Computed values

* gas-phase ion-pair formation e⁻ + i-C3F7 → CF3CF⁻ + CF3⁺ + e⁻, parent molecule: heptafluoroisopropyl radical: PBE0-D3(BJ)//ωB97X-D3(BJ) (remark: not checked against measurements) thermochemical threshold energy at 0 K 11.03 eV
* gas-phase dissociative ionization e⁻ + SnEt → Sn + C2H5⁺ + 2 e⁻: CCSD(T)//ωB97X-D3(BJ) (remark: not checked against measurements; an atom's spin-orbit lowering may be too small) thermochemical threshold energy at 0 K 10.13 eV
* the gas-phase dissociative ionization e⁻ + Zn(OH)(acac) → Zn(OH) + acac⁺ (rearranged) + 2 e⁻, acac: acetylacetonato: B2GP-PLYP-D3(BJ)//ωB97X-D3(BJ) (remark: not checked against measurements) thermochemical threshold energy at 0 K 12.52 eV
* gas-phase ion-pair formation e⁻ + S(OMe)2 → S(OMe)⁻ + OCH3⁺ (rearranged) + e⁻: r2SCAN-D4//ωB97X-D3(BJ) (remark: not checked against measurements) thermochemical threshold energy at 0 K 8.38 eV
* the gas-phase dissociative ionization e⁻ + CFI3 → CI3⁺ + F + 2 e⁻: r2SCAN-D4//ωB97X-D3(BJ) thermochemical threshold energy at 0 K 11.55 eV
* the gas-phase dissociative ionization e⁻ + BCl(NH3) → BCl + NH3⁺ + 2 e⁻: ωB97M-V//ωB97X-D3(BJ) (remark: not checked against measurements) thermochemical threshold energy at 0 K 10.33 eV
* gas-phase dissociative electron attachment e⁻ + MnCp(OH) → MnCp⁻ + OH: r2SCAN-D4//ωB97X-D3(BJ) (remark: not checked against measurements) thermochemical threshold energy at 0 K 3.72 eV
* the gas-phase dissociative ionization e⁻ + OsS2 → OsS + S⁺ + 2 e⁻: r2SCAN-D4//ωB97X-D3(BJ) (remark: not checked against measurements) thermochemical threshold energy at 0 K 15.84 eV